Calculated properties

compound	method	ξ_0 (clean limit) [nm]	λ × mean-squared phonon energy [meV²]	intrinsic London penetration depth [nm]	ω_log [meV]
ullmannite-type PdSbSe	PBEsol	2942	96	72	13.3